Calculated properties

pseudobrookite MgTi₂O₅ by r2SCAN meta-GGA -> shear modulus 79.3 GPa, Young's modulus 207 GPa; vs lab value: Young's modulus = 250 GPa (298 K)
K2 O2 Zn1 (space group Ibam) by r2SCAN meta-GGA -> bulk modulus 52 GPa